| Formula | Space group | System | Theory | Remark | Result | measured |
|---|---|---|---|---|---|---|
| Cs2AgAuO2 | Amm2 | SL with (m, n) = (2, 2) | DFT (PBE) | - | ΔEf -0.8 eV/atom | - |
| MoVS2TeSe | P3m1 | SL with (m, n) = (1, 1) | DFT-LDA | - | total magnetic moment per atom 0.0 Bohr magnetons per atom | - |
| PbSi2Ge3 | Imm2 | - | DFT-LDA | - | isotropic aggregate VS 2.889 km s⁻¹; Debye temperature derived from elastic moduli 334.6 K | - |
| NbVO4 | Cmmm | SL with (m, n) = (1, 1) | DFT (PBEsol) | - | ΔEf -2.6 eV/atom | - |
| Sc2SeTe2 | - | two-dimensional (2D) nanosheet, bilayer, 0° twist, Te atop Te | DFT-LDA | doubtful | ionization potential (IP) 5.6 eV | - |
| Sb2SeTe2 | - | two-dimensional (2D) nanosheet, bilayer, 0° twist, Te atop Te | HSE06@PBE | - | calculated lowest direct bandgap 0.640 eV | - |
| Pt3As | I4/mmm | - | DFT (PBE) | - | D_calc 16.85 g cm⁻³; average nearest-neighbor distance 2.713 Å; unit cell dimension a 3.914 Å; unit-cell parameter c 16.99 Å; mean As–neighbor distance (12 nearest neighbors) 2.868 Å | - |
| Ca3La3Pb2 | R-3m | SL with (m, n) = (1, 1) | PET-MAD-S 1.6 (machine-learned potential) | - | shear modulus (VRH average) 18.42 GPa; Young's modulus E in the Hill approximation 47.19 GPa; Poisson's ratio (Voigt–Reuss–Hill average) 0.281; longitudinal acoustic velocity (polycrystalline average) 3.166 km s⁻¹; isotropic aggregate VS 1.747 km s⁻¹; Debye temperature derived from elastic moduli 181.2 K | - |
| GeSb2Se4 | - | sheet, two layers, parallel, Se over Ge | rSCAN | doubtful | work function 5.8 eV | - |
| HfTaZr2Nb2N6 | P3m1 | SL with (m, n) = (1, 1) | PET-OMat-S (machine-learned potential) | - | compression modulus 266 GPa | - |
| Pt (platinum) | Fm-3m | - | rSCAN | - | density of states N(E) averaged over approximately EF ± 0.4 eV 1.501 states/eV per atom | - |
| CoCl2 | - | sheet, two layers, parallel, Cl over Cl | rev-vdW-DF2 | - | unit cell dimension a 3.472 Å; average nearest-neighbor distance 2.414 Å; separation of the outermost nuclei along the surface normal 8.932 Å; center-to-center interlayer distance 6.241 Å | - |
| TaAgS2 | P63mc | - | DFT (PBE) | - | D_calc 7.991 g cm⁻³; average nearest-neighbor distance 2.469 Å; unit cell dimension a 3.349 Å; unit-cell parameter c 15.10 Å; mean Ag–neighbor distance (4 nearest neighbors) 2.684 Å | - |
| ZrWSn2Se4S4 | C2/m | 1 + 1 superlattice | PET-OMat-S (machine-learned potential) | - | shear modulus (VRH average) 17.96 GPa; Young's modulus E in the Hill approximation 44.80 GPa; maximum phonon frequency at Γ (simulation cell) 330.5 cm⁻¹; Poisson's ratio (Voigt–Reuss–Hill average) 0.247; longitudinal acoustic velocity (polycrystalline average) 3.245 km s⁻¹; isotropic aggregate VS 1.881 km s⁻¹ | - |
| LiSbS3 | R3c | - | PET-OMat-S (machine-learned potential) | - | cell volume per atom 21 Å³ per atom | - |
| HfTiN2 | P-6m2 | - | DFT (PBE) | - | density of states N(E) averaged over approximately EF ± 0.4 eV 0.268 states/eV per atom | - |
| alpha-SnO | P4/nmm | - | DFT-LDA | doubtful: it includes the strain energy of another functional's geometry | ΔEf -1.5 eV/atom | formation enthalpy -285.8 kJ/mol (romarchite) |
| Nb6IrAu | P-4m2 | SL with (m, n) = (2, 2) | vdW-DF-cx | - | density of states N(E) averaged over approximately EF ± 0.4 eV 0.958 states/eV per atom | - |
| SnS2 (tin disulfide) | - | two-dimensional (2D) nanosheet | PBE+D3(BJ) | - | E_vac − E_CBM 5.2 eV | - |
| PbCl2 (lead chloride) | - | two-dimensional (2D) nanosheet, bilayer, 0° twist, Cl atop Pb | r2SCAN meta-GGA | - | calculated lowest direct bandgap 3.760 eV | - |
| ordered Mg0.5Cd0.5Cl2 | C2/m | - | PBE+D3 | - | cell volume per atom 24 Å³ per atom | - |
| InS (indium monosulfide) | - | two-dimensional (2D) nanosheet, bilayer, 0° twist, S atop S | vdW-DF-cx | - | calculated lowest direct bandgap 1.628 eV | - |
| MoB2 (molybdenum diboride) | P63/mmc | - | PW91 | doubtful: it includes the strain energy of another functional's geometry | ΔEf -0.4 eV/atom | MoB2 (phase not stated): formation enthalpy -23 kcal/mol (298 K) |
| MoNi3 | Pmmn | - | AM05 | - | density of states N(E) averaged over approximately EF ± 0.4 eV 0.792 states/eV per atom | - |
| Ga2AlInAs2Sb2 | Pm | SL with (m, n) = (1, 1) | PET-OMAD-S (machine-learned potential) | - | shear modulus (VRH average) 28.17 GPa; Young's modulus E in the Hill approximation 71.91 GPa | - |
| ZrS2 (zirconium disulfide) | - | two-dimensional (2D) nanosheet, 2L, θ = 180°, S aligned over a deeper S atom | HSEsol | - | calculated lowest direct bandgap 2.487 eV | - |
| AgCu3Ni2AlSn | Pmm2 | SL with (m, n) = (2, 2) | r2SCAN meta-GGA | - | mean Al–neighbor distance (12 nearest neighbors) 2.624 Å | - |
| IrPd | P4/mmm | SL with (m, n) = (1, 1) | DFT (PBEsol) | - | ΔEf 0.2 eV/atom | - |
| ordered Mo0.5W0.5O3 | P21/m | SL with (m, n) = (2, 2) | PET-OMAD-S (machine-learned potential) | - | cell volume per atom 14 Å³ per atom | - |
| YHfC4 | Pmmm | - | SevenNet-0 (machine-learned potential) | - | cell volume per atom 10 Å³ per atom | - |
| GeSSe | - | two-dimensional (2D) nanosheet | PBEsol+D3 | doubtful | ionization potential (IP) 5.7 eV | - |
| TiPtSi | F-43m | - | GW (G₀W₀@PBE) | - | calculated E_gap 1.3 eV | - |